Calculations on the gas-phase abstraction Ru(PhEt)(chd) + H → Ru(cyclo[C(CH2CH2)CHCHCHCHCH])(chd) + H2 (PhEt: ethylbenzene, chd: 1,3-cyclohexadiene) with PW6B95-D3(BJ)//ωB97X-D3(BJ) (remark: the same calculation in ωB97M-V missed its lab check on transition metals' reaction enthalpies) yield an enthalpy change from reactants to products at 298 K of -12.4 kJ mol⁻¹.
Calculations on gas-phase abstraction from MoCl₅ by SiH₃ to form MoCl₄ and SiH₃Cl with CCSD(T)//ωB97X-D3(BJ) (remark: the same calculation in ωB97M-V missed its lab check on transition metals' reaction enthalpies) yield an enthalpy change from reactants to products at 298 K of -275.3 kJ mol⁻¹.
With ωB97M-V//ωB97X-D3(BJ), we obtain for the gas-phase ligand-exchange reaction ScBr₃ + AlCl₃ → ScBr₂Cl + AlBrCl₂ (remark: not checked against measurements) an enthalpy change from reactants to products at 298 K of 1.6 kJ mol⁻¹, a reaction Gibbs energy Δ_rG at 100 °C and 1 bar of -5.9 kJ mol⁻¹, a reaction Gibbs energy Δ_rG at 200 °C and 1 bar of -8.0 kJ mol⁻¹, a reaction Gibbs energy Δ_rG at 300 °C and 1 bar of -10.0 kJ mol⁻¹ and a reaction Gibbs energy Δ_rG at 400 °C and 1 bar of -12.1 kJ mol⁻¹.
Calculations on the gas-phase reaction CH3C(CH2)NCH2 → CH3CCH + CH2NH with r2SCAN-D4//PBE0-D3(BJ) (remark: not checked against measurements) yield a molar enthalpy of reaction at 298 K of 160.5 kJ mol⁻¹.
Calculations on gas-phase abstraction from RuCl₄ by SiH₃ to form RuCl₃ and SiH₃Cl with PBE0-D3(BJ)//ωB97X-D3(BJ) (remark: the same calculation in ωB97M-V missed its lab check on transition metals' reaction enthalpies; a ground state's spin is unsure) yield an enthalpy change from reactants to products at 298 K of -208.8 kJ mol⁻¹.
Calculations on the gas-phase reaction Al(CH3)ClF → AlCl + CH3F with RPBE//PBE0-D3(BJ) (remark: not checked against measurements) yield a molar enthalpy of reaction at 298 K of 311.5 kJ mol⁻¹.
With ωB97M-V//PBE0-D3(BJ), we obtain for the gas-phase reaction Mo(NtBu)2(NMe2)2 + NH3 → Mo(NtBu)2(NH2)(NMe2) + HNMe2 (remark: not checked against measurements) a reaction enthalpy change, ΔH_rxn (298 K) of 12.2 kJ mol⁻¹, a G(products) − G(reactants) at 298 K and 1 bar of 3 kJ mol⁻¹, a G(products) − G(reactants) at 500 K and 1 bar of -5 kJ mol⁻¹ and a G(products) − G(reactants) at 700 K and 1 bar of -13 kJ mol⁻¹.
Calculations on the gas-phase reaction Ir(cod)Cp → IrCp + cod (cod: 1,5-cyclooctadiene) with r2SCAN+rVV10//PBE0-D3(BJ) (remark: not checked against measurements) yield a molar enthalpy of reaction at 298 K of 501.0 kJ mol⁻¹.
With r2SCAN-D4//ωB97X-D3(BJ), we obtain for the protonolysis reaction ScBr₃(g) + N₂H₄(g) → Sc(NH₂NH)Br₂(g) + HBr(g) (remark: the same calculation in ωB97M-V missed its lab check on transition metals' reaction enthalpies) an enthalpy change from reactants to products at 298 K of 18.5 kJ mol⁻¹.
Calculations on the gas-phase oxidative addition Ir(C2H4)Cp + HCl → IrH(C2H4)CpCl with PW6B95-D3(BJ)//ωB97X-D3(BJ) (remark: the same calculation in ωB97M-V missed its lab check on transition metals' reaction enthalpies) yield an enthalpy change from reactants to products at 298 K of -179.8 kJ mol⁻¹.
Calculations on the gas-phase reaction Si(NEtMe)4 + NH3 → Si(NH2)(NEtMe)3 + HNEtMe with r2SCAN-D4//PBE0-D3(BJ) (remark: not checked against measurements) yield a reaction enthalpy change, ΔH_rxn (298 K) of 5.6 kJ mol⁻¹.
With PBE0-D3(BJ)//ωB97X-D3(BJ), we obtain for the gas-phase ligand-exchange reaction RhCl₃ + AlI₃ → RhCl₂I + AlClI₂ (remark: not checked against measurements; a ground state's spin is unsure) an enthalpy change from reactants to products at 298 K of -78.5 kJ mol⁻¹.
With PBE0-D3(BJ)//ωB97X-D3(BJ), we obtain for the gas-phase ligand-exchange reaction SnCl₄ + AlH₃ → SnHCl₃ + AlH₂Cl (remark: not checked against measurements) an enthalpy change from reactants to products at 298 K of -94.3 kJ mol⁻¹.
Calculations on the gas-phase reaction Al(C2H5)2(hfac) → Al(CF2C(O)CHC(CF3)O)(C2H5) + CH3CH2F (hfac: hexafluoroacetylacetonate) with ωB97M(2)//PBE0-D3(BJ) (remark: not checked against measurements) yield a molar enthalpy of reaction at 298 K of 112.9 kJ mol⁻¹.
Calculations on the gas-phase reaction BH2(NMe2) → BH + HNMe2 with r2SCAN-D4//PBE0-D3(BJ) (remark: not checked against measurements; the program warned about an electronic state) yield a reaction enthalpy change, ΔH_rxn (298 K) of 533.3 kJ mol⁻¹.
With r2SCAN-D4//ωB97X-D3(BJ), we obtain for the gas-phase ligand exchange Ir(acac)(CO)2 + Al(CH3)2Cl → IrCl(CO)2 + Al(acac)(CH3)2 (acac: acetylacetonate) (remark: not checked against measurements) an enthalpy change from reactants to products at 298 K of -11.1 kJ mol⁻¹.
With PW6B95-D3(BJ)//ωB97X-D3(BJ), we obtain for the reaction Zn(C₂H₅)₂(g) + Si₂H₆(g) → Zn(C₂H₅)(SiH₃)(g) + SiH₃CH₂CH₃(g) (remark: not checked against measurements) an enthalpy change from reactants to products at 298 K of -43.7 kJ mol⁻¹.
With CCSD(T)//ωB97X-D3(BJ), we obtain for the reaction MoOCl₄(g) + SiHCl₃(g) → MoO(SiCl₃)Cl₃(g) + HCl(g) (remark: not checked against measurements) an enthalpy change from reactants to products at 298 K of 34.8 kJ mol⁻¹.
Calculations on the reaction PtCl₂(CO)₂(g) + SiH₄(g) → Pt(SiH₃)Cl(CO)₂(g) + HCl(g) with r2SCAN-D4//ωB97X-D3(BJ) (remark: not checked against measurements) yield an enthalpy change from reactants to products at 298 K of -12.3 kJ mol⁻¹.
With optB88-vdW//PBE0-D3(BJ), we obtain for the gas-phase reaction Zn(C2H5)I → Zn(C2H5) + I (remark: not checked against measurements) a molar enthalpy of reaction at 298 K of 308.7 kJ mol⁻¹.
Calculations on the gas-phase reaction NiCl2 → NiCl + Cl with rev-vdW-DF2//PBE0-D3(BJ) yield a molar enthalpy of reaction at 298 K of 378.8 kJ mol⁻¹.
Calculations on the gas-phase reaction TiH4 + H2S → TiH3(SH) + H2 with ωB97M(2)//PBE0-D3(BJ) (remark: not checked against measurements) yield a reaction enthalpy change, ΔH_rxn (298 K) of -147.6 kJ mol⁻¹.
With ωB97M-V//PBE0-D3(BJ), we obtain for the gas-phase reaction PtF2 → PtF + F (remark: not checked against measurements; spin-orbit coupling is treated only roughly) a molar enthalpy of reaction at 298 K of 413.6 kJ mol⁻¹.
Calculations on the gas-phase reaction CH2CHCHCCCH2 → CH2CHCCCCH2 + H with ωB97M-V//PBE0-D3(BJ) yield a molar enthalpy of reaction at 298 K of 369.2 kJ mol⁻¹.
Calculations on the gas-phase reaction HfCl3(NHEt) → HfHCl3 + HN=CHMe with ωB97M(2)//PBE0-D3(BJ) (remark: not checked against measurements) yield a reaction enthalpy change, ΔH_rxn (298 K) of 223.6 kJ mol⁻¹.
Calculations on the gas-phase reaction Mg(EtCp)2 + HF → Mg(EtCp)F + EtCpH with ωB97M(2)//PBE0-D3(BJ) (remark: not checked against measurements) yield a reaction enthalpy change, ΔH_rxn (298 K) of -26.2 kJ mol⁻¹.
Calculations on the gas-phase reaction SiH3(NEt2) → SiH(NEt2) + H2 with r2SCAN-D4//PBE0-D3(BJ) yield a reaction enthalpy change, ΔH_rxn (298 K) of 155.2 kJ mol⁻¹.
Calculations on the gas-phase reaction SiH3(SiMe3) → SiH2 + SiHMe3 with ωB97M(2)//PBE0-D3(BJ) yield a reaction enthalpy change, ΔH_rxn (298 K) of 218.6 kJ mol⁻¹.
Calculations on the gas-phase reaction Lu(OMe)3 → LuH(OMe)2 + HCHO with ωB97M-V//PBE0-D3(BJ) (remark: not checked against measurements) yield a reaction enthalpy change, ΔH_rxn (298 K) of 248.9 kJ mol⁻¹, a G(products) − G(reactants) at 298 K and 1 bar of 205 kJ mol⁻¹, a G(products) − G(reactants) at 500 K and 1 bar of 173 kJ mol⁻¹ and a G(products) − G(reactants) at 700 K and 1 bar of 140 kJ mol⁻¹.
Calculations on the gas-phase ligand exchange SiH2Cl2 + Al(N(CH3)2)3 → SiH2ClN(CH3)2 + Al(N(CH3)2)2Cl with r2SCAN-D4//ωB97X-D3(BJ) (remark: not checked against measurements) yield an enthalpy change from reactants to products at 298 K of -59.8 kJ mol⁻¹.
Calculations on the gas-phase reaction SiCl3OCH(CH2N(CH3)2)(CH3) → SiCl3OCH(CH2NCH3)(CH3) + CH3 with RPBE//PBE0-D3(BJ) (remark: not checked against measurements) yield a molar enthalpy of reaction at 298 K of 264.0 kJ mol⁻¹.
Calculations on the gas-phase reaction ZrEtCl3 → ZrHCl3 + C2H4 with ωB97M(2)//PBE0-D3(BJ) (remark: not checked against measurements) yield a reaction enthalpy change, ΔH_rxn (298 K) of 141.0 kJ mol⁻¹.